First-principles data

compound  symmetry  case  functional  remark  top zone-centre optical mode [cm⁻¹]
C28H22O2S4  P2_1/c  under 1 GPa pressure  HSE06+D3(BJ)  doubtful: the cell isn't fully relaxed; without LO-TO splitting  3274
ordered Mg0.25Cd0.25Zn0.5Se0.5S0.5  Cm  -  PBEsol  without LO-TO splitting  349
InAl4P2As3  Imm2  -  PET-MAD-S 1.6 (machine-learned potential)  without LO-TO splitting  423
Cu3AlS4  I-42m  -  MACE-MPA-0 (machine-learned potential)  without LO-TO splitting  390
AuCu3-type LaSn3  -  -  AM05  without LO-TO splitting  150
Li3AgCl4  R3m  -  PBEsol  without LO-TO splitting  407
SbAl7As8  Pmm2  -  PET-OMAD-S (machine-learned potential)  without LO-TO splitting  379
KNa2P  R3m  -  PBEsol  without LO-TO splitting  234
SrRh2O6  P-31m  -  MACE-MPA-0 (machine-learned potential)  without LO-TO splitting  572
Ca3Al3Ge2NbO14  P321  -  MACE-MPA-0 (machine-learned potential)  without LO-TO splitting  811
ordered Cd0.25Hg0.75S0.75Se0.25  Amm2  -  Stillinger-Weber (force field)  without LO-TO splitting  351
ZrPo  P63/mmc  +0.5% uniaxial strain along [1-100]  PET-MAD-S 1.6 (machine-learned potential)  without LO-TO splitting  166
BaLaNiSbO6  Cm  -  CHGNet 0.3.0 (machine-learned potential)  without LO-TO splitting  646
ordered Sr2Li2As0.5P0.5Bi  P-6m2  -  PET-MAD-S 1.6 (machine-learned potential)  without LO-TO splitting  408
Ga2AlN2Sb  P3m1  -  PET-MAD-S 1.6 (machine-learned potential)  without LO-TO splitting  652
C5H7N3O3  P21/c  at 4 GPa  r2SCAN+D3(BJ)  without LO-TO splitting  3253
Ti2Fe3Al  P4/mmm  -  PBEsol  without LO-TO splitting  381
AuPF6  F-43m  -  SevenNet-0 (machine-learned potential)  without LO-TO splitting  757
MnFe2In  P4/mmm  -  PBEsol  without LO-TO splitting  282
ordered Mg0.5Zn0.375Cd0.125Se  C2  -  PET-MAD-S 1.6 (machine-learned potential)  without LO-TO splitting  308
Rb3TaSeTe3  R3m  -  PET-OMat-S (machine-learned potential)  without LO-TO splitting  273
Cs2Ba2AsSb  P4mm  -  r²SCAN  without LO-TO splitting  116
Cd3ZnS3Se  P4/mmm  -  PET-MAD-S 1.6 (machine-learned potential)  without LO-TO splitting  275
Hf3Fe4Ga  R-3m  -  MACE-MPA-0 (machine-learned potential)  without LO-TO splitting  235